tetragonal cesium potassium manganese bromide Cs2KMn2Br7 (space group I4/mmm, No. 139) by r2SCAN+U+rVV10 -> formation enthalpy -1.66 eV atom⁻¹